Computed values

compound & space group & system & theory & remark & eigenvalue of A(²⁹Si) closest to zero [MHz] & middle principal silicon-29 HFC value by magnitude [MHz] & ²⁹Si A-tensor eigenvalue of greatest magnitude [MHz] \\
\hline
diamond cubic Si & - & $\mathrm{Ti_{i}}$, charge 0, spin 1, about C3v symmetry, nucleus: Si with 4 Si at 2.33 to 2.36 Å, 4.8 Å from the atom with the most spin, mean of 3 alike & HSE & the ground state is unsure; the isotropic part lacks core polarization & -14.9 & -14.9 & -16.3 \\
3C-SiC & F-43m & Ni on Si's site, 3C polytype, charge +1, spin 1/2, about C3v symmetry, nucleus: Si with 4 C at 1.88 to 1.89 Å, 3.07 Å from the atom with the most spin, mean of 3 alike & HSE & the isotropic part lacks core polarization & 11.2 & 11.6 & 12.0 \\
zircon-type HfSiO$_4$ & - & $\mathrm{Y_{Hf}}$–$\mathrm{Si_{Hf}}$, charge 0, spin 1/2, about Cs symmetry, nucleus: Si with 4 O at 1.59 to 1.70 Å, 1.7 Å from the atom with the most spin & HSE & a lower, rearranged state exists; the isotropic part lacks core polarization & 28.4 & 30.9 & 32.3 \\
beta-Si3N4 & P63/m & Si on N's site next to Ti on Si's site, charge 0, spin 1/2, on the N site with 3 Si at a mean 1.73 Å, about Cs symmetry, nucleus: Si with 4 N at 1.72 to 1.73 Å, 3.53 Å from the atom with the most spin, mean of 2 alike & HSE & the isotropic part lacks core polarization & -12.2 & -12.8 & -14.4 \\
α-quartz SiO$_2$ & P3$_2$21 & $\mathrm{Sn_{Si}}$–$\mathrm{Ga_{Si}}$, charge 0, spin 1/2, about C1 symmetry, nucleus: Si with 4 O at 1.60 to 1.62 Å, 3.79 Å from the atom with the most spin & HSE & the isotropic part lacks core polarization & 2.38 & 3.35 & 3.65 \\
zinc-blende GaP & F$\bar{4}$3m & $\mathrm{H_{i}}$–$\mathrm{Si_{Ga}}$, charge +1, spin 1/2, about C3v symmetry, nucleus: Si with 1 H at 1.63 Å and 3 P at 2.24 Å, part of the defect, 3.25 Å from the atom with the most spin & HSE & this charge is never the stable one; the isotropic part lacks core polarization & -258 & -258 & -384 \\
Si2N2O & Cmc21 & Co on Si's site, charge -2, spin 3/2, about C1 symmetry, nucleus: Si with 1 O at 1.56 Å and 3 N at 1.74 to 1.75 Å, 3.13 Å from the atom with the most spin & HSE & the isotropic part lacks core polarization & -3.91 & -4.18 & -5.76 \\
zinc-blende SiGe & F-43m & interstitial W, an ordered alloy, charge +1, spin 1/2, about C3v symmetry, nucleus: Si with 4 Ge at 2.40 to 2.43 Å and 1 W at 2.52 Å, 2.52 Å from the atom with the most spin & HSE & sensitive to the k-mesh; rough, as it's sensitive to the k-mesh; the isotropic part lacks core polarization & 50.5 & 50.5 & 50.5 \\
c-BN & - & $\mathrm{Si_{B}}$–$\mathrm{O_{N}}$, charge +1, spin 1/2, about Cs symmetry, nucleus: Si with 1 O at 1.66 Å and 3 N at 1.69 to 1.75 Å, part of the defect, 2.54 Å from the atom with the most spin & HSE & this charge is never the stable one; the isotropic part lacks core polarization & -100 & -101 & -158 \\